Relaxed structures from a DFT study of interstitial In near the interface of amorphous Al2O3 on amorphous InGa3Zn2O8

They can include metastable forms and reference structures, such as a clean host or a free molecule. Learned potentials proposed many of the starting structures, and made any amorphous part.

A periodic cell (Al52Ga30In11O158Zn20, charge +3), relaxed in r2SCAN:
271
Lattice="11 0 0 0 11 0 0 0 25.3497" pbc="T T T"
O 7.863 9.417 0.235
Ga 8.326 3.915 0.287
O 0.301 9.954 0.304
In 2.506 3.931 0.473
Zn 7.419 0.323 0.594
Zn 3.624 0.708 0.698
O 5.588 7.224 0.708
Ga 9.597 9.141 0.942
Ga 5.529 5.245 0.958
Ga 3.464 7.379 0.997
O 8.993 5.479 1.11
O 5.837 3.214 1.22
O 3.686 5.501 1.174
O 1.543 7.764 1.2
In 0.024 6.228 1.253
O 3.06 2.321 1.691
O 8.977 2.842 1.658
Zn 10.916 2.913 1.728
O 3.347 10.101 1.699
O 0.424 1.048 1.777
Zn 1.496 9.713 1.899
O 6.302 0.371 2.188
O 9.036 10.562 2.172
O 0.85 4.483 2.302
O 9.896 7.816 2.319
Ga 6.053 2.106 2.629
Zn 8.342 6.446 2.704
O 6.059 5.511 2.768
O 3.974 7.838 2.783
O 7.288 8.033 2.999
Ga 10.367 0.388 3.131
Zn 8.651 3.715 3.288
Ga 5.675 7.291 3.272
Ga 3.929 9.878 3.414
In 7.362 10.03 3.443
Ga 2.877 2.026 3.462
O 0.437 9.845 3.595
O 0.987 6.74 3.835
O 4.691 2.569 3.895
Zn 4.829 4.616 3.915
Ga 10.744 8.093 3.945
O 7.274 2.443 4.005
O 2.939 0.351 4.109
Ga 1.323 4.845 4.051
O 10.069 1.834 4.271
O 8.758 5.297 4.261
Zn 2.819 7.16 4.295
O 5.496 9.813 4.377
O 1.805 2.966 4.577
O 3.161 5.245 4.688
O 3.035 8.914 5.024
O 8.628 10.699 5.029
O 5.339 7.212 5.125
Zn 1.684 10.344 5.091
Ga 8.397 1.55 5.201
Ga 5.574 2.498 5.574
O 5.95 4.312 5.625
O 10.087 8.03 5.624
Zn 10.825 2.926 5.769
O 0.574 4.73 5.782
Ga 4.732 8.835 5.885
In 7.857 5.067 6.138
O 6.8 1.309 6.341
O 8.878 2.93 6.449
Zn 4.856 5.944 6.442
In 2.532 3.905 6.49
Zn 10.789 6.34 6.533
In 9.206 9.618 6.745
O 0.661 10.274 6.674
O 4.131 2.435 6.759
O 4.628 10.423 6.938
O 7.19 9.201 7.286
O 1.047 2.526 7.391
O 1.437 6.97 7.402
Ga 6.366 10.815 7.396
O 9.231 5.765 7.465
O 4.328 7.953 7.631
Zn 1.55 0.643 7.661
O 6.403 5.939 7.702
Ga 0.961 8.679 7.659
O 3.726 5.077 7.773
In 8.017 2.208 8.278
O 10.223 8.7 8.329
O 8.944 0.305 8.373
Ga 4.457 1.843 8.463
Ga 3.888 9.675 8.523
Zn 2.913 6.697 8.702
In 6.244 7.793 8.736
O 3.173 0.61 8.836
O 6.137 1.071 8.821
Ga 5.447 4.779 8.928
O 2.15 9.236 8.915
Ga 0.436 2.683 9.144
Zn 8.759 5.073 9.147
O 7.152 3.901 9.194
O 0.457 0.795 9.462
O 9.671 3.106 9.516
O 4.499 3.243 9.667
O 5.329 9.49 9.663
Ga 9.629 7.824 9.776
O 1.559 3.947 9.905
O 4.879 6.285 9.953
O 7.86 7.426 9.967
Ga 9.752 10.963 10.067
Zn 1.903 10.777 10.21
O 10.004 6.114 10.399
Zn 6.062 0.001 10.543
O 2.076 6.86 10.74
Ga 3.091 3.383 10.819
O 10.254 9.262 10.887
O 7.974 10.904 10.96
In 0.707 5.388 11.306
O 2.94 9.787 11.405
O 2.512 1.841 11.636
In 9.225 2.817 11.558
Zn 7.99 6.372 11.612
O 10.26 1 11.737
Ga 4.525 6.371 11.747
Ga 2.253 8.234 11.974
O 5.28 0.922 12.133
O 3.615 4.686 12.055
O 0.139 3.484 12.222
O 8.329 4.525 12.237
O 6.206 6.765 12.444
Zn 3.513 0.256 12.505
Ga 0.913 1.516 12.529
Ga 10.112 8.896 12.698
Ga 8.098 10.792 12.742
O 8.592 7.857 12.934
O 3.637 7.483 12.985
O 0.753 8.241 13.205
O 8.01 1.617 13.283
O 1.755 0.046 13.429
Ga 6.134 1.902 13.372
O 0.145 5.645 13.417
Ga 6.846 8.053 13.613
O 6.162 3.686 13.719
Zn 4.254 4.191 13.741
O 6.764 9.991 13.815
O 9.578 10.299 13.793
Al 7.828 4.336 13.889
Al 10.995 3.969 13.99
O 0.467 2.159 14.238
Al 0.575 6.962 14.454
O 9.313 3.634 14.748
In 9.64 1.139 14.829
O 7.552 5.79 14.83
Al 3.719 7.505 14.817
O 4.262 5.715 15.026
O 5.602 1.397 15.121
O 5.792 7.669 15.124
O 3.262 9.299 15.098
Al 1.916 10.499 15.071
O 2.102 6.711 15.199
O 3.361 3.372 15.341
Al 6.514 10.879 15.386
O 0.953 4.21 15.558
Al 5.893 5.865 15.699
O 10.312 7.264 15.654
Al 2.603 5.062 15.791
Al 1.368 2.438 15.911
O 2.281 0.95 16.024
Al 8.655 6.581 16.035
O 0.494 9.813 16.035
O 8.1 0.314 16.063
Al 4.822 2.709 16.173
O 8.256 8.38 16.156
Al 9.969 8.902 16.379
O 10.598 1.945 16.516
O 5.843 4.185 16.507
O 5.691 9.837 16.483
Al 9.642 3.487 16.658
Al 4.029 9.383 16.726
Al 6.574 8.313 16.832
O 8.947 5.109 16.991
O 4.069 7.651 16.973
O 8.02 2.798 17.174
O 6.832 6.461 17.177
Al 7.28 4.372 17.528
O 2.611 5.289 17.538
O 2.912 10.245 17.644
Al 7.949 1.122 17.676
O 4.39 1.973 17.667
O 1.672 2.668 17.775
Al 1.203 9.71 17.8
Al 2.754 1.08 17.947
Al 2.887 6.968 18.113
O 1.441 8.005 18.152
O 10.244 9.158 18.193
O 10.375 3.556 18.342
O 6.511 0.525 18.415
Al 10.956 1.835 18.502
Al 1.317 4.364 18.46
O 6.893 8.564 18.547
O 0.958 0.28 18.581
O 9.395 0.837 18.612
O 0.232 5.771 18.595
Al 9.566 5.113 19.027
Al 7.319 6.873 19.037
O 9.086 6.914 19.008
Al 10.869 7.455 19.013
O 7.574 4.855 19.18
Al 5.19 1.555 19.271
Al 9.524 10.303 19.468
O 4.68 9.367 19.599
Al 6.392 9.994 19.619
O 3.425 0.985 19.681
O 3.477 6.799 19.746
O 1.983 4.287 20.132
O 5.979 6.45 20.116
O 0.559 1.962 20.227
O 6.065 2.893 20.171
O 8.043 10.188 20.31
Al 1.068 0.224 20.504
Al 6.181 4.695 20.607
Al 4.91 7.858 20.59
O 2.15 9.787 20.597
O 5.685 0.455 20.683
O 9.867 4.822 20.733
O 0.257 7.523 20.722
Al 3.835 10.511 20.699
O 10.55 10.357 20.833
Al 3.021 5.545 20.887
Al 1.39 3.045 21.287
O 4.443 4.624 21.418
O 6.332 8.738 21.38
Al 6.673 1.739 21.588
Al 0.14 5.86 21.642
Al 1.791 8.219 21.579
O 3.664 8.229 21.875
O 8.352 2.416 21.964
O 1.884 6.31 21.988
Al 7.679 9.658 21.97
O 7.265 4.936 22.063
Al 8.934 4.264 22.15
O 1.082 0.504 22.292
O 2.774 2.495 22.29
O 0.495 4.024 22.416
O 3.949 10.944 22.52
Al 4.212 3.43 22.713
Al 10.703 10.265 22.655
O 7.094 0.174 22.81
O 9.172 9.115 22.773
O 5.703 2.504 22.878
O 9.861 6.021 22.888
Al 2.557 0.876 23.08
O 0.899 8.908 23.064
O 5.069 6.425 23.388
Al 6.643 5.817 23.473
Al 4.274 7.939 23.483
Al 5.433 10.843 23.523
Al 8.764 1.764 23.579
Al 9.322 7.519 23.599
O 10.069 0.593 23.932
O 9.336 3.631 23.943
O 7.637 7.177 24.037
Al 0.106 4.025 24.101
O 5.491 9.158 24.078
O 4.112 3.522 24.473
O 2.964 8.069 24.637
O 2.177 0.607 24.733
Al 5.762 2.626 24.785
O 6.706 4.637 24.843
Al 1.142 8.449 24.804
O 5.224 0.871 24.941
O 7.587 2.001 24.891
O 0.988 5.235 24.994
O 10.353 7.765 25.015
O 0.59 2.666 25.122
Al 6.646 8.246 25.084
Al 0.483 0.81 25.279

A periodic cell (Al52Ga30In11O158Zn20, charge +3), relaxed in r2SCAN:
271
Lattice="11 0 0 0 11 0 0 0 25.3497" pbc="T T T"
O 7.882 9.411 0.222
Ga 8.318 3.94 0.295
O 0.311 9.94 0.271
In 2.511 3.924 0.485
O 5.554 7.181 0.624
Zn 7.61 0.371 0.684
Zn 3.689 0.705 0.789
Ga 9.602 9.118 0.936
Ga 5.529 5.246 0.97
Ga 3.466 7.362 1.005
O 8.973 5.494 1.121
O 5.866 3.244 1.222
O 3.679 5.484 1.201
O 1.542 7.762 1.217
In 0.019 6.218 1.316
O 8.986 2.847 1.639
O 3.057 2.33 1.712
O 3.343 10.08 1.722
O 0.407 1.016 1.814
Zn 10.916 2.885 1.763
Zn 1.482 9.738 1.903
O 6.289 0.373 2.142
O 9.016 10.59 2.113
O 0.834 4.459 2.322
O 9.869 7.816 2.326
Ga 6.053 2.105 2.618
Zn 8.305 6.424 2.74
O 6.035 5.534 2.787
O 3.971 7.819 2.784
O 7.246 8.03 2.976
Ga 10.307 0.375 3.182
Zn 8.68 3.691 3.309
Ga 5.651 7.294 3.359
Ga 3.895 9.847 3.446
In 7.301 10.03 3.414
Ga 2.848 2.012 3.478
O 0.403 9.834 3.59
O 0.959 6.709 3.812
O 7.288 2.444 3.946
O 4.67 2.543 3.865
Zn 4.792 4.578 3.876
Ga 10.737 8.077 3.941
O 2.908 0.334 4.116
Ga 1.3 4.812 4.076
O 10.025 1.869 4.275
O 8.728 5.282 4.286
Zn 2.798 7.137 4.284
O 5.463 9.776 4.397
O 1.773 2.947 4.589
O 3.134 5.226 4.67
O 8.672 10.685 4.886
O 2.991 8.893 5.027
Zn 1.648 10.331 5.096
Ga 8.334 1.528 5.2
O 5.253 7.221 5.176
Ga 5.507 2.453 5.557
O 5.914 4.26 5.594
O 10.068 7.991 5.609
Zn 10.719 2.921 5.833
O 0.537 4.707 5.81
Ga 4.662 8.839 5.96
O 6.693 1.177 6.153
In 7.811 5.033 6.181
Zn 4.807 5.837 6.372
O 8.768 2.906 6.463
In 2.454 3.85 6.518
Zn 10.758 6.319 6.576
In 9.092 9.534 6.62
O 4.052 2.4 6.719
O 0.627 10.302 6.67
O 4.546 10.433 6.99
O 7.076 9.129 7.193
O 0.96 2.446 7.399
Ga 6.33 10.792 7.357
O 9.176 5.806 7.479
O 1.359 7.025 7.453
Zn 1.601 0.62 7.633
O 6.322 5.963 7.626
O 3.666 5.053 7.723
O 4.237 8.018 7.742
Ga 0.893 8.735 7.701
O 8.815 0.237 7.992
O 10.125 8.812 8.343
Ga 4.436 1.863 8.425
In 7.989 2.202 8.371
Zn 2.924 6.693 8.628
O 6.11 1.111 8.702
In 6.172 7.773 8.749
Ga 3.867 9.736 8.65
O 3.119 0.694 8.875
Ga 5.436 4.782 8.898
O 2.054 9.411 8.922
O 7.112 3.948 9.104
Ga 0.351 2.688 9.157
Zn 8.761 5.081 9.197
O 9.623 3.178 9.442
O 4.502 3.239 9.64
O 0.205 0.848 9.691
Ga 9.502 7.784 9.705
O 5.455 9.626 9.663
Ga 9.557 10.905 9.675
O 1.618 3.9 9.753
O 4.852 6.255 9.903
O 7.787 7.204 9.925
O 10.136 6.181 10.28
Zn 1.826 10.957 10.27
Zn 6.288 0.183 10.531
O 8.189 0.928 10.528
O 2.276 6.857 10.674
Ga 3.074 3.289 10.765
O 9.765 9.383 10.782
In 0.807 5.357 11.088
O 2.901 9.806 11.335
O 2.426 1.727 11.505
In 9.079 2.583 11.508
Ga 4.243 6.369 11.648
Zn 7.684 6.235 11.665
O 10.958 3.474 11.902
Ga 2.143 8.287 11.885
O 5.284 0.999 12.013
O 3.447 4.628 12.008
O 8.171 4.41 12.137
Zn 3.621 0.193 12.43
O 5.922 6.839 12.361
Ga 9.724 8.968 12.545
O 10.251 1.113 12.74
Ga 1.033 1.557 12.736
O 8.363 7.763 12.877
O 0.531 8.263 12.925
O 3.401 7.465 13.013
O 0.668 5.537 13.223
Ga 6.083 1.8 13.399
O 1.956 0.1 13.51
Ga 6.595 8.185 13.454
O 7.931 2.051 13.575
Al 10.985 3.988 13.601
O 5.923 3.607 13.715
Zn 4.079 4.134 13.709
Al 7.768 4.018 13.806
O 6.447 9.974 13.78
O 9.404 9.997 14.045
O 1.203 2.802 14.079
Al 0.675 6.957 14.182
Ga 9.258 0.907 14.332
O 9.517 3.926 14.585
O 7.43 5.511 14.777
Al 3.692 7.452 14.802
O 4.135 5.629 15.041
Al 1.896 10.339 15.041
O 10.179 7.115 15.075
O 5.688 7.547 15.066
O 5.512 1.31 15.16
O 3.245 9.228 15.21
O 2.018 6.753 15.279
Al 9.697 8.816 15.312
Al 6.446 10.77 15.318
O 3.266 3.3 15.533
Al 5.832 5.727 15.618
Al 8.666 6.399 15.731
O 0.344 9.545 15.687
O 10.394 1.769 15.834
Al 1.557 2.529 15.806
O 8.098 0.256 15.925
Al 2.525 5.102 15.88
O 8.202 8.17 16.011
O 1.9 0.78 16.152
Al 4.82 2.652 16.2
O 0.863 4.203 16.181
Al 9.831 3.533 16.394
O 5.806 4.093 16.537
O 5.691 9.778 16.523
Al 6.499 8.164 16.74
Al 4.029 9.349 16.811
In 10.873 0.057 16.943
O 9.025 5.127 16.917
O 8.115 2.823 16.963
O 6.76 6.338 17.143
O 4.205 7.641 17.099
Al 7.351 4.386 17.393
Al 7.988 1.172 17.474
O 2.768 5.266 17.618
O 4.356 1.883 17.702
O 2.952 10.242 17.801
O 1.615 2.549 17.922
Al 2.76 1.07 18.112
Al 3.081 6.894 18.208
O 10.314 3.455 18.258
Al 1.311 4.389 18.259
O 1.627 7.87 18.304
O 6.62 0.581 18.366
O 6.928 8.528 18.447
O 9.515 0.778 18.476
O 0.209 5.735 18.531
O 10.613 9.256 18.543
O 1.022 0.342 18.783
Al 1.627 9.53 18.77
Al 0.044 2.014 18.878
Al 7.354 6.839 18.939
Al 9.555 5.087 18.963
O 9.114 6.91 19.025
Al 10.892 7.42 18.985
O 7.628 4.79 19.096
Al 5.253 1.554 19.278
Al 6.454 10 19.434
Al 9.581 10.257 19.597
O 4.765 9.336 19.656
O 3.461 0.966 19.815
O 3.609 6.795 19.859
O 1.965 4.312 20.085
O 6.076 6.435 20.095
O 6.118 2.864 20.177
O 8.037 10.096 20.285
O 0.542 1.996 20.531
O 2.073 9.744 20.499
O 5.761 0.416 20.639
Al 6.247 4.678 20.553
O 9.913 4.758 20.689
O 0.297 7.481 20.72
Al 5.009 7.816 20.688
Al 1.07 0.284 20.752
Al 4.007 10.502 20.802
Al 3.061 5.506 20.881
O 10.488 10.547 21.015
Al 1.481 3.175 21.363
O 4.474 4.563 21.373
Al 6.714 1.724 21.605
Al 0.154 5.838 21.62
O 6.346 8.637 21.565
Al 1.798 8.124 21.657
O 3.646 8.383 21.892
O 8.392 2.406 21.964
O 7.282 4.922 22.043
O 1.937 6.282 21.999
Al 7.672 9.632 21.987
Al 8.955 4.287 22.134
O 2.797 2.506 22.348
O 1.22 0.345 22.473
O 0.545 4.102 22.469
O 4.031 10.99 22.565
Al 4.265 3.438 22.721
O 7.109 0.168 22.802
O 9.836 6.021 22.83
O 9.171 9.105 22.809
Al 10.693 10.233 22.801
O 5.739 2.5 22.881
O 0.876 8.822 23.081
Al 2.66 0.907 23.202
O 5.069 6.472 23.206
Al 6.628 5.83 23.432
Al 4.293 7.983 23.488
Al 8.807 1.802 23.596
Al 9.314 7.493 23.61
Al 5.495 10.861 23.604
O 9.354 3.647 23.94
O 10.091 0.614 23.972
Al 0.113 4.046 24.145
O 7.631 7.157 24.051
O 5.482 9.183 24.155
O 4.138 3.561 24.472
O 2.964 8.027 24.634
O 2.23 0.644 24.837
Al 5.79 2.654 24.794
O 6.692 4.638 24.807
Al 1.145 8.393 24.831
O 7.609 2 24.892
O 5.203 0.933 24.951
O 0.984 5.256 25.036
O 10.351 7.731 25.025
O 0.607 2.672 25.139
Al 6.66 8.242 25.105
Al 0.517 0.815 25.324

A periodic cell (Al52Ga30In11O158Zn20, charge +3), relaxed in r2SCAN:
271
Lattice="11 0 0 0 11 0 0 0 25.3497" pbc="T T T"
Ga 8.349 3.9 0.239
O 7.857 9.404 0.247
O 0.286 9.937 0.304
In 2.505 3.921 0.45
Zn 7.525 0.349 0.694
Zn 3.608 0.7 0.689
O 5.595 7.215 0.736
Ga 9.586 9.121 0.936
Ga 5.528 5.239 0.964
Ga 3.443 7.359 1.007
O 5.793 3.209 1.223
O 3.677 5.487 1.183
O 8.958 5.463 1.153
O 1.521 7.745 1.215
In 10.988 6.209 1.251
O 8.957 2.831 1.646
O 3.012 2.314 1.69
Zn 10.9 2.906 1.704
O 3.306 10.121 1.731
O 0.39 1.032 1.77
Zn 1.461 9.708 1.904
O 6.256 0.369 2.18
O 8.985 10.574 2.153
O 0.793 4.482 2.336
O 9.864 7.815 2.336
Ga 6.005 2.104 2.63
Zn 8.307 6.447 2.719
O 6.014 5.499 2.797
O 3.938 7.84 2.79
Ga 10.318 0.395 3.122
O 7.252 8.015 3.088
Zn 8.607 3.742 3.251
Ga 5.628 7.275 3.303
Ga 3.872 9.884 3.446
In 7.28 10.024 3.435
Ga 2.809 2.014 3.457
O 0.377 9.842 3.599
O 4.631 2.547 3.894
Zn 4.757 4.589 3.897
O 0.937 6.731 3.907
O 7.237 2.465 3.981
Ga 10.707 8.09 3.962
O 2.876 0.354 4.142
Ga 1.271 4.831 4.081
O 10.021 1.812 4.29
O 8.713 5.293 4.286
Zn 2.788 7.153 4.29
O 5.429 9.826 4.42
O 1.751 2.949 4.599
O 3.107 5.229 4.702
O 2.96 8.911 5.045
O 8.546 10.7 4.985
O 5.228 7.222 5.149
Zn 1.607 10.34 5.097
Ga 8.327 1.556 5.185
Ga 5.48 2.479 5.582
O 5.867 4.289 5.632
O 10.082 8.045 5.673
Zn 10.765 2.89 5.782
O 0.529 4.699 5.829
Ga 4.647 8.843 5.933
In 7.78 5.05 6.146
O 6.715 1.295 6.311
O 8.808 2.935 6.445
Zn 4.761 5.905 6.417
In 2.456 3.862 6.527
Zn 10.72 6.299 6.546
In 9.062 9.58 6.669
O 0.586 10.327 6.688
O 4.051 2.407 6.785
O 4.545 10.426 7.003
O 7.067 9.154 7.243
O 0.952 2.45 7.432
Ga 6.31 10.809 7.392
O 9.14 5.795 7.479
O 1.232 7.014 7.553
Zn 1.599 0.621 7.651
O 6.31 5.95 7.664
O 4.213 7.964 7.7
Ga 0.833 8.747 7.682
O 3.627 5.085 7.776
O 8.778 0.272 8.169
In 7.949 2.213 8.268
Ga 4.422 1.834 8.492
O 10.079 8.945 8.47
Ga 3.829 9.672 8.608
Zn 2.819 6.7 8.7
O 6.103 1.064 8.825
In 6.179 7.765 8.752
O 3.101 0.652 8.903
Ga 5.396 4.784 8.908
O 2.038 9.347 8.899
O 7.096 3.915 9.125
Ga 0.348 2.62 9.185
Zn 8.727 5.034 9.158
O 9.582 3.034 9.568
O 0.223 0.76 9.684
O 4.475 3.255 9.66
O 5.334 9.5 9.684
Ga 9.646 10.651 9.725
Ga 9.606 7.753 9.804
O 1.523 3.887 9.867
O 4.876 6.267 9.961
O 7.831 7.358 9.954
O 10.029 6.055 10.339
Zn 1.799 10.819 10.275
Zn 6.138 10.995 10.55
O 2.077 6.845 10.708
Ga 3.057 3.357 10.802
O 10.201 9.183 10.942
O 8.114 10.99 10.91
In 0.722 5.358 11.288
O 2.916 9.761 11.352
O 2.51 1.776 11.561
In 9.262 2.71 11.632
Zn 7.928 6.29 11.608
Ga 4.505 6.339 11.748
Ga 2.245 8.214 11.956
O 5.275 0.913 12.073
O 3.571 4.654 12.057
O 0.162 3.494 12.201
O 8.325 4.461 12.209
O 10.249 1.034 12.427
O 6.179 6.748 12.439
Zn 3.56 0.181 12.471
Ga 1.034 1.545 12.635
Ga 10.099 8.801 12.75
Ga 8.255 10.813 12.729
O 8.59 7.744 12.916
O 3.624 7.464 12.971
O 0.786 8.234 13.198
O 7.934 1.599 13.266
Ga 6.097 1.883 13.342
O 0.28 5.649 13.414
O 1.867 0.047 13.468
Ga 6.862 8.055 13.578
O 6.142 3.673 13.703
O 6.819 9.989 13.726
Zn 4.238 4.19 13.752
Al 7.846 4.279 13.871
Al 0.093 3.996 14.004
O 9.555 10.102 13.966
O 0.777 2.326 14.279
Al 0.646 6.974 14.469
In 9.808 1.139 14.704
O 9.389 3.595 14.685
O 7.58 5.741 14.811
Al 3.776 7.515 14.801
O 4.279 5.71 15.027
O 5.603 1.372 15.098
O 5.808 7.652 15.087
O 3.341 9.301 15.095
Al 2.009 10.513 15.111
O 2.156 6.768 15.253
Al 6.593 10.876 15.321
O 3.347 3.389 15.393
O 10.331 7.302 15.591
O 0.944 4.304 15.675
Al 5.928 5.84 15.671
Al 2.623 5.113 15.841
Al 1.518 2.507 15.934
O 8.179 0.33 15.99
Al 8.694 6.58 15.992
O 0.561 9.824 16.009
O 2.365 0.962 16.062
O 8.259 8.364 16.117
Al 4.85 2.693 16.163
Al 9.962 8.974 16.254
O 5.758 9.845 16.434
O 10.672 1.935 16.455
O 5.878 4.164 16.483
Al 9.725 3.487 16.613
Al 4.098 9.397 16.721
Al 6.586 8.294 16.804
O 8.999 5.108 16.946
O 4.167 7.672 17.012
O 8.083 2.802 17.126
O 6.859 6.446 17.148
Al 7.335 4.368 17.485
Al 8.015 1.122 17.602
O 2.677 5.315 17.584
O 2.955 10.22 17.643
O 4.433 1.966 17.663
O 1.727 2.673 17.798
Al 1.224 9.697 17.771
Al 2.798 1.06 17.953
Al 2.955 7.001 18.136
O 1.483 8.001 18.145
O 10.267 9.16 18.123
O 10.41 3.54 18.32
O 6.575 0.538 18.381
Al 0 1.825 18.475
Al 1.351 4.373 18.455
O 6.913 8.565 18.518
O 1.006 0.271 18.57
O 9.435 0.823 18.581
O 0.252 5.763 18.581
Al 9.592 5.099 19.019
Al 7.35 6.871 19.001
O 9.114 6.908 18.992
Al 10.894 7.453 18.97
O 7.6 4.857 19.144
Al 5.236 1.555 19.246
Al 9.552 10.278 19.425
O 4.747 9.383 19.63
Al 6.443 10.029 19.557
O 3.497 0.967 19.677
O 3.516 6.825 19.777
O 6.07 2.934 20.133
O 1.994 4.296 20.139
O 6.021 6.472 20.105
O 0.586 1.949 20.216
O 8.076 10.126 20.287
Al 1.08 0.213 20.493
Al 6.205 4.729 20.586
Al 4.957 7.87 20.625
O 2.175 9.784 20.593
O 5.793 0.486 20.678
O 9.874 4.793 20.728
O 0.294 7.521 20.682
Al 3.851 10.497 20.705
O 10.567 10.339 20.807
Al 3.037 5.552 20.889
Al 1.39 3.047 21.282
O 4.464 4.635 21.417
Al 6.669 1.843 21.516
O 6.344 8.712 21.478
Al 0.15 5.864 21.615
Al 1.811 8.207 21.567
O 3.68 8.247 21.889
O 8.347 2.39 21.979
O 1.897 6.312 21.989
Al 7.715 9.625 21.952
O 7.274 4.923 22.057
Al 8.953 4.244 22.176
O 1.097 0.478 22.285
O 2.78 2.485 22.276
O 0.502 4.021 22.418
O 3.991 10.958 22.504
Al 10.727 10.232 22.631
Al 4.215 3.427 22.697
O 9.881 6.066 22.837
O 9.198 9.093 22.759
O 7.204 0.155 22.88
O 5.71 2.497 22.863
Al 2.572 0.865 23.071
O 0.914 8.884 23.062
O 5.082 6.436 23.41
Al 8.557 1.437 23.49
Al 6.65 5.802 23.474
Al 4.28 7.947 23.498
Al 5.462 10.848 23.534
Al 9.325 7.511 23.594
O 10.042 0.525 23.902
O 9.322 3.761 23.956
Al 0.086 4.009 24.097
O 7.646 7.158 24.054
O 5.482 9.17 24.113
O 4.107 3.525 24.455
O 2.161 0.589 24.721
O 2.962 8.058 24.656
Al 5.757 2.63 24.787
O 6.688 4.612 24.845
Al 1.136 8.428 24.806
O 5.186 0.893 24.92
O 7.586 1.968 24.889
O 0.977 5.209 25.011
O 10.346 7.745 25.023
O 0.566 2.642 25.111
Al 6.643 8.232 25.088
Al 0.459 0.794 25.255
